First-principles data

| Compound | Space group | Theory | Result |
|---|---|---|---|
| Ni2PtP | Cmcm | DFT-r2SCAN | total DOS at the Fermi energy calculated with SOC 0.39 per eV per atom; atomization energy per atom with SOC 4.85 eV per atom |
| SnHf | P2₁3 | DFT-r2SCAN | plasma frequency 3.30 eV; square root of the mean-square Fermi velocity 3.24 ×10⁵ m/s; interconnect figure of merit ρλ 15.7 ×10⁻¹⁶ Ω m² |